Calculated properties

chromium disulfide (CrS2) (Fd-3m) was studied in r2SCAN, where its interband contribution to ε2 at 3 eV equals 12 and its interband contribution to ε2 at 5 eV equals 8.3.

Within r2SCAN, AgAu5Zn3 (P6_3/mcm) is found to have an interband contribution to ε2 at 0.5 eV of 81, an interband contribution to ε2 at 0.75 eV of 18, an interband contribution to ε2 at 1 eV of 11, an interband contribution to ε2 at 1.25 eV of 13, an interband contribution to ε2 at 1.5 eV of 12 and an interband contribution to ε2 at 2 eV of 7.3.

CaPt4Bi12 (Im-3) was studied in r2SCAN+rVV10, where its interband contribution to ε2 at 0.5 eV equals 106, its interband contribution to ε2 at 0.75 eV equals 53, its interband contribution to ε2 at 1 eV equals 31, its interband contribution to ε2 at 1.25 eV equals 38, its interband contribution to ε2 at 1.5 eV equals 36 and its interband contribution to ε2 at 2 eV equals 24.

Within r2SCAN, CaMg11Ag (C2/m) is found to have an interband contribution to ε2 at 3 eV of 4.1 and an interband contribution to ε2 at 5 eV of 1.1.

Y3Au4Ga2 (C2/m) was studied in r2SCAN, where its interband contribution to ε2 at 0.5 eV equals 52, its interband contribution to ε2 at 0.75 eV equals 47, its interband contribution to ε2 at 1 eV equals 37, its interband contribution to ε2 at 1.25 eV equals 27, its interband contribution to ε2 at 1.5 eV equals 21 and its interband contribution to ε2 at 2 eV equals 12.

Within r2SCAN, Ag6Au5Sn (Immm) is found to have an interband contribution to ε2 at 3 eV of 4.6 and an interband contribution to ε2 at 5 eV of 4.1.

Au7Sn3 (C2/m) was studied in r2SCAN, where its interband contribution to ε2 at 0.5 eV equals 139, its interband contribution to ε2 at 0.75 eV equals 87, its interband contribution to ε2 at 1 eV equals 52, its interband contribution to ε2 at 1.25 eV equals 40, its interband contribution to ε2 at 1.5 eV equals 33 and its interband contribution to ε2 at 2 eV equals 20.

Cu5AuZn7 (Imm2) was studied in r2SCAN, where its interband contribution to ε2 at 3 eV equals 9.3 and its interband contribution to ε2 at 5 eV equals 4.8.

Within r2SCAN+rVV10, La4PCl5 (C2/m) is found to have an interband contribution to ε2 at 0.5 eV of 14, an interband contribution to ε2 at 0.75 eV of 5.3, an interband contribution to ε2 at 1 eV of 6.2, an interband contribution to ε2 at 1.25 eV of 15, an interband contribution to ε2 at 1.5 eV of 9.8 and an interband contribution to ε2 at 2 eV of 4.3.

Within r2SCAN, ScAu8Ga2 (C2/m) is found to have an interband contribution to ε2 at 3 eV of 11 and an interband contribution to ε2 at 5 eV of 5.9.

Within r2SCAN, Y3MgAgAu2In2 (Amm2) is found to have an interband contribution to ε2 at 3 eV of 14 and an interband contribution to ε2 at 5 eV of 6.2.

Ba2Pd2In3 (C2/m) was studied in r2SCAN, where its interband contribution to ε2 at 3 eV equals 9.1 and its interband contribution to ε2 at 5 eV equals 4.4.

Within r2SCAN, CaAg4Ga (F-43m) is found to have an interband contribution to ε2 at 0.5 eV of 84, an interband contribution to ε2 at 0.75 eV of 17, an interband contribution to ε2 at 1 eV of 22, an interband contribution to ε2 at 1.25 eV of 36, an interband contribution to ε2 at 1.5 eV of 31 and an interband contribution to ε2 at 2 eV of 20.

Eu2Ir2O7 (Fd-3m) was studied in r2SCAN, where its interband contribution to ε2 at 0.5 eV equals 36, its interband contribution to ε2 at 0.75 eV equals 20, its interband contribution to ε2 at 1 eV equals 11, its interband contribution to ε2 at 1.25 eV equals 3.4, its interband contribution to ε2 at 1.5 eV equals 2.7 and its interband contribution to ε2 at 2 eV equals 0.08.

Nb12RhSn3 (Pmmm) was studied in r2SCAN, where its interband contribution to ε2 at 0.5 eV equals 115, its interband contribution to ε2 at 0.75 eV equals 73, its interband contribution to ε2 at 1 eV equals 52, its interband contribution to ε2 at 1.25 eV equals 47, its interband contribution to ε2 at 1.5 eV equals 39 and its interband contribution to ε2 at 2 eV equals 29.

Within r2SCAN, TiPd2Bi (P4/mmm) is found to have an interband contribution to ε2 at 3 eV of 15 and an interband contribution to ε2 at 5 eV of 12.

Within r2SCAN, Ba2SrAu3 (P-3m1) is found to have an interband contribution to ε2 at 3 eV of 3.1 and an interband contribution to ε2 at 5 eV of 5.6.

Within r2SCAN, Sr3Zn2In2 (C2/m) is found to have an interband contribution to ε2 at 0.5 eV of 60, an interband contribution to ε2 at 0.75 eV of 30, an interband contribution to ε2 at 1 eV of 28, an interband contribution to ε2 at 1.25 eV of 24, an interband contribution to ε2 at 1.5 eV of 23 and an interband contribution to ε2 at 2 eV of 9.7.

Within r2SCAN, NbW6Mo5 (Immm) is found to have an interband contribution to ε2 at 0.5 eV of 47, an interband contribution to ε2 at 0.75 eV of 29, an interband contribution to ε2 at 1 eV of 26, an interband contribution to ε2 at 1.25 eV of 25, an interband contribution to ε2 at 1.5 eV of 29 and an interband contribution to ε2 at 2 eV of 25.

La2Pt5B (I4mm) was studied in r2SCAN, where its interband contribution to ε2 at 0.5 eV equals 27, its interband contribution to ε2 at 0.75 eV equals 33, its interband contribution to ε2 at 1 eV equals 28, its interband contribution to ε2 at 1.25 eV equals 25, its interband contribution to ε2 at 1.5 eV equals 26 and its interband contribution to ε2 at 2 eV equals 20.

Within r2SCAN, Mg2Zn (P-62m) is found to have an interband contribution to ε2 at 3 eV of 5.4 and an interband contribution to ε2 at 5 eV of 1.1.

Within r2SCAN, ScZr2In (I4/mmm) is found to have an interband contribution to ε2 at 0.5 eV of 59, an interband contribution to ε2 at 0.75 eV of 37, an interband contribution to ε2 at 1 eV of 33, an interband contribution to ε2 at 1.25 eV of 32, an interband contribution to ε2 at 1.5 eV of 26 and an interband contribution to ε2 at 2 eV of 24.

SrLa3Ge8 (P-4m2) was studied in r2SCAN, where its interband contribution to ε2 at 0.5 eV equals 42, its interband contribution to ε2 at 0.75 eV equals 62, its interband contribution to ε2 at 1 eV equals 45, its interband contribution to ε2 at 1.25 eV equals 36, its interband contribution to ε2 at 1.5 eV equals 26 and its interband contribution to ε2 at 2 eV equals 16.

SrLa4Au5 (P4/mmm) was studied in r2SCAN, where its interband contribution to ε2 at 3 eV equals 3.6 and its interband contribution to ε2 at 5 eV equals 8.2.